First-principles data

We ran DFT-r2SCAN on SrTlIn3 (space group I4mm) and found that its net magnetization is 0.00 μ_B/atom.

We ran r2SCAN+rVV10 on sodium tantalate (space group Imma) and found that its net magnetization is 0.00 μ_B/atom.

We ran DFT-r2SCAN on lutetium carbodiimide (space group R32) and found that its net magnetization is 0.00 μ_B/atom.

We ran r2SCAN+rVV10 on K4Li3Be3(BF4)F12 (space group P3) and found that its net magnetization is 0.00 μ_B/atom.

We ran DFT-r2SCAN on Zr3FeH8 (space group Pm-3m) and found that its net magnetization is 0.00 μ_B/atom.

When lanthanum chromite (space group Pnma) is calculated with DFT-r2SCAN, the net magnetization is 0.00 μ_B/atom.

When ZrNb5 (space group P4/mmm) is calculated with DFT-r2SCAN, the net magnetization is 0.00 μ_B/atom.

When GaAl2 (space group R-3m) is calculated with DFT-r2SCAN, the net magnetization is 0.00 μ_B/atom.

We ran r2SCAN+U on NaLi2CoF6 (space group P1) and found that its net magnetization is 0.00 μ_B/atom.

We ran r2SCAN+rVV10 on BaSrCu2 (space group P-6m2) and found that its net magnetization is 0.00 μ_B/atom.

When LiMoSe2 (space group P-1) is calculated with DFT-r2SCAN, the net magnetization is 0.00 μ_B/atom.

When ZrTiN (space group Imma) is calculated with DFT-r2SCAN, the net magnetization is 0.00 μ_B/atom.

We ran DFT-r2SCAN on Pt2Cu2Zn (space group I4/mmm) and found that its net magnetization is 0.00 μ_B/atom.

When Ca2CdIn (space group Fm-3m) is calculated with DFT-PBEsol, the net magnetization is 0.00 μ_B/atom.

We ran r2SCAN+rVV10 on CsPbSb (space group Imm2) and found that its net magnetization is 0.00 μ_B/atom.

We ran r2SCAN+rVV10 on WSb2O6 (space group Pc) and found that its net magnetization is 0.00 μ_B/atom.